With r2SCAN+rVV10, we obtain for the band of the bend of OH bonded to two Hf (the lower in wavenumber of 2 such; one mode per cell) at the reacting site before the step OH* + aniline → NHPh* + H2O on hydroxylated m-HfO$_{2}$($\bar{1}$11) with 2.3 terminal and 2.3 bridging OH groups per nm² (1.3 nm² surface cell) (remark: such values missed their lab check in r2SCAN+rVV10) a harmonic wavenumber of 943 cm-1 and a harmonic wavenumber with D in place of H of 686 cm-1.

Calculations on Ti-doped wurtzite Al$_{0.67}$Sc$_{0.33}$N with Ti on 18.8% of cation sites and charge-compensating vacancies on 6.25% of cation sites (no applied stress, one SQS realization with cell contents Al$_{20}$Sc$_{16}$Ti$_{9}$N$_{48}$) with r2SCAN+rVV10 (remark: the same calculation in HSE06 missed its lab check) yield a calculated band gap (counting any defect levels) of 1.48 eV.

Calculations on the reaction Si2H6(g) → Si2H5* + H* (dissociative adsorption) at the two atoms of the upper terrace's last dimer (bare Si and bare Si) on otherwise hydrogen-terminated Si(001) 2x1 surface with rebonded SB-type steps (4.73 nm² supercell) with transition-state theory on HSE06-D3(BJ)//r2SCAN+rVV10 (remark: r2SCAN+rVV10 missed its lab check on barriers; a bare dimer is flat rather than buckled in some state) yield a log10 of the rate constant of crossing the barrier in s⁻¹ (from the adsorbed state, 800 °C) of 10.5 and a log10 of the rate constant of crossing the barrier in s⁻¹ (from the adsorbed state, 1000 °C) of 10.6.

Calculations on OH-terminated β-Ga$_{2}$O$_{3}$(010) (5.8 terminal and 5.8 bridging groups per nm²) after exchange of 2.9 OH groups per nm² for fluorine (1.37 nm² supercell) with r2SCAN+rVV10 (remark: from a provisional projection) yield a mean F-Ga ICOHP (added F bonded to 1 Ga) of -6.25 eV and a mean F-Ga bond order ICOBI (added F bonded to 1 Ga) of 0.55.